{"compound": "β-PbO2", "space_group": "P42/mnm", "system": "-3% uniaxial strain along [001]", "method": "SevenNet-l3i5 (machine-learned potential)", "lowest zone-centre optic mode frequency (negative when imaginary) [cm^-1]": 53.31}
{"compound": "NaZn2Ta3O10", "space_group": "P4/mmm", "method": "SevenNet-l3i5+D3(BJ) (machine-learned potential)", "lowest zone-centre optic mode frequency (negative when imaginary) [cm^-1]": -125.1}
{"compound": "Al2LaO6Y", "space_group": "P4/mmm", "method": "SevenNet-0 (machine-learned potential)", "lowest zone-centre optic mode frequency (negative when imaginary) [cm^-1]": -85.93}
{"compound": "Fe2NiPt", "space_group": "Pmmm", "method": "EAM (force field)", "lowest zone-centre optic mode frequency (negative when imaginary) [cm^-1]": 92.72}